{"compound": "Ga6Zr10C", "space_group": "#162", "method": "r²SCAN", "B0 [GPa]": 118}
{"compound": "LaScAs2", "space_group": "R-3m", "method": "r²SCAN", "B0 [GPa]": 78}